Computed values

r²SCAN with HSE06 band edges gives Ge(001) with a V overlayer an n-SBH of 0.573 eV and a p-SBH of 0.0800 eV.